Task: estimate the r2SCAN result for orthorhombic lanthanum yttrium magnesium oxide LaYMgO4 in Pbcm.
Answer: density 5.63 g/cm³, energy above competing phases 96 meV/atom and cohesive energy 6.47 eV/atom

Q: What does r2SCAN+U give for tetragonal chromium niobium vanadium oxide CrNbVO6 in P42nm?
A: The largest atomic moment is 2.39 μB, the magnetisation is 0.49 T and the lead of parallel spins over the best other order is 13 meV per magnetic atom.

Q: What does r2SCAN+rVV10 give for Na2CdOF2 in P4/nmm?
A: The density is 4.76 g/cm³, the energy above competing phases is 30 meV/atom and the cohesive energy is 3.76 eV/atom.

Task: estimate the r2SCAN result for Rb6Ti7Te14 in R3.
Answer: bulk modulus 30 GPa

Q: What does r2SCAN give for cubic B3Co10Ge in Fm-3m?
A: The largest atomic moment is 1.65 μB, the magnetisation is 0.99 T, the size of the spin polarisation at Fermi level is 73 % and the lead of parallel spins over the best other order is 54 meV per magnetic atom.

Task: estimate the r2SCAN result for Co3MnO8 in P-3m1.
Answer: largest atomic moment 2.53 μB, magnetisation 0.00 T, size of the spin polarisation at Fermi level 100 % and lead of parallel spins over the best other order -41.4 meV per magnetic atom

Q: What does r2SCAN+rVV10 give for Pd2SnRuTe6 in P21/m?
A: The formation energy is -0.35 eV/atom.

Q: What does r2SCAN+U give for triclinic titanium tantalum oxide TiTaO4 in P-1 (remark: the magnetic order is undecided)?
A: The largest atomic moment is 0.68 μB, the magnetisation is 0.15 T and the lead of parallel spins over the best other order is 0.0 meV per magnetic atom.

Q: What does r2SCAN+rVV10 give for LaCu3Sb2 in C2/m?
A: The volume is 20.3 Å³/atom.

Task: estimate the PBEsol+DMFT at 600 K with a fixed double counting result for orthorhombic calcium iron silicide Ca2Fe3Si4 in Cmcm (double counting: fixed, bands: pbesol, kelvin: 600).
Answer: magnetic ions' share of the states at the poorer edge of the gap by DMFT, taken as 0 if there is no gap or a wide band sets it 0.00 %

Q: What does r2SCAN give for tetragonal lanthanum titanium nitride La5Ti4N10 in I4/mmm?
A: The density is 6.16 g/cm³, the energy above competing phases is -31 meV/atom, the cohesive energy is 6.25 eV/atom and the states at Fermi level is 0.18 per eV per atom.

Task: estimate the r2SCAN result for orthorhombic CoFe5Ni3Si4Y in Ima2.
Answer: volume 12.7 Å³/atom

Q: What does r2SCAN+rVV10 give for the (112) tetragonal intermetallic LiZnIn3Bi4 surface in P-42m?
A: The surface energy is 0.53 J/m2.

Q: What does r2SCAN give for tetragonal strontium titanium indium silicide SrTiInSi2 in P4/nmm (remark: the magnetic order is undecided)?
A: The magnetic moment is 0.00 μB/atom.

Task: estimate the r2SCAN+DMFT at 600 K with a fixed double counting, paramagnetic result for tetragonal intermetallic Ti4Ta7Mn in P42/mmc.
Answer: paramagnet's gap by DMFT 0.0 eV and instantaneous local moment by DMFT 2.69 μB

Q: What does r2SCAN+U give for A-site-ordered perovskite Cu3Fe4NdO12?
A: The lead of the best altermagnetic order over the best other is -54.4 meV per magnetic atom.